DFT results

gaseous CuBr2⁺ (triplet, cation of: copper dibromide) was studied in ωB97X-D3(BJ) (remark: a ground state's spin is unsure), where its Cu–Br interatomic distance (central atom to ligand) equals 2.263 Å and its ∠Br–Cu–Br equals 179 degrees.